1. monoclinic Ti3Co2PtSi3 (Cm): r2SCAN formation energy -0.46 eV per atom
2. orthorhombic AlGaTe3 (Pmm2): HSE06 formation energy -0.49 eV per atom
3. orthorhombic Nb2VReS8 (Imm2): LDA (remark: doubtful: it includes the strain energy of another functional's geometry) formation energy -1.12 eV per atom
4. IrAgCu2Ga4 (P3m1): HSE06 (remark: doubtful: it includes the strain energy of another functional's geometry) formation energy -0.21 eV per atom
5. trigonal IrSF (P3m1): SCAN+rVV10 formation energy -0.97 eV per atom
6. tetragonal Pb3SnSe4 (I4/mmm): PBEsol formation energy -0.51 eV per atom
7. orthorhombic ScPO4 (Cmcm): SCAN (remark: doubtful: it includes the strain energy of another functional's geometry) formation energy -3.19 eV per atom
8. orthorhombic Ni6Al5Pb (Cmmm): MACE-MPA-0 (machine-learned potential) formation energy -0.41 eV per atom